Simulation summary

## NiAs-type CoSb
DFT (PBEsol) results
B_0: 153 GPa

## TiSTe in #187, on the lattice of MoSTe
HSE06+D3(BJ) results
remark: doubtful
magnetic moment: 0.22 Bohr magnetons per atom

## K4OBrI in #107
SevenNet-l3i5 (machine-learned potential) results
VRH shear modulus G: 4.35 GPa
isotropic Young's modulus in the Voigt–Reuss–Hill (VRH) scheme: 11.80 GPa
second-order elastic constant C11: 27.00 GPa
second-order elastic constant C12: 6.49 GPa
second-order elastic constant C13: 7.28 GPa
second-order elastic constant C33: 27.21 GPa

## Li2ZnIn2Se4S in #8
LMBJ results
m_e*: 0.30 m_e